{"compound": "bare W(110)", "system": "surface W atom (bonded to H and 10 W, and to C of the adsorbate; level with the adsorbate-free surface's top heavy atom; one of 4 alike) beside reacted InMe3 (split into CH3In (on W) and 2 × CH3 (on W)), coverage 0.88 per nm²", "method": "r2SCAN on r2SCAN+rVV10 geometries", "remark": "other products may be lower", "net Bader charge of the tungsten atom in the ground state [e]": 0.12, "Bader charge on core-ionised W, counting the hole's positive charge [e]": -0.46}